## Ti6In2S (#189)
r2SCAN results
log moment slope with log volume: 3.62
hydrostatic bulk modulus: 116 GPa

## NiAu (#129)
r2SCAN results
mean interband ε2 from 800 to 2500 nm: 54

## La2Rh6Sb (C2/m)
r2SCAN results
absorption of a small sphere in water (400 to 700 nm): 17 μm²/μm³
absorption of a small sphere in water (700 to 1350 nm): 4.2 μm²/μm³

## Ra4Ni3CoS8 (#38)
r2SCAN results
mean Bader charge (Ra): 1.52 e
mean Bader charge (Ni): 0.74 e
mean Bader charge (Co): 0.88 e
mean Bader charge (S): -1.15 e

## Hf2ZrNi4Sb4 (I-42m)
HSE06 results
calculated least direct gap: 1.24 eV
calculated band gap with spin-orbit coupling: 0.86 eV
calculated least direct gap with spin-orbit coupling: 1.24 eV

## Li(NH3)BH4 (#62)
r²SCAN+rVV10 results
density: 0.74 g/cm³
observed: density = 0.673 g/cm³ (powder)

## UScPt6 (#123)
r2SCAN results
electrons per atom (filled shells, Pt 5d): 8.9
band centre from the Fermi level (filled shells, Pt 5d): -3.48 eV

## SrIrAl11 (#12)
r2SCAN results
unscreened plasma energy of free electrons: 5.65 eV
least unscreened plasma energy over polarisations: 4.29 eV
lowest plasmon: 15.59 eV
plasmonic quality −ε1/ε2 at 633 nm: 0.56
sunlight absorbed by an opaque piece: 25 %
daylight through a 10 nm film: 13 %